First-principles data

- monoclinic HfO2 [P21/c], N_O–Mg_Hf pair, charge +2, spin 1/2, on the O site with 3 Hf at a mean 2.08 Å, about C1 symmetry, nucleus: O with 1 N at 1.36 Å and 2 Hf at 2.15 to 2.26 Å, 1.36 Å from the atom with the most spin: DD-PBE0 on HSE06 geometries isotropic ¹⁷O hyperfine coupling a -10.9 MHz, axial ¹⁷O hyperfine coupling b (A∥ = a + 2b) -23.8 MHz, quadrupole coupling eQVzz/h of ¹⁷O -11.7 MHz, net spin on the atom (in its Voronoi cell) 0.131 electrons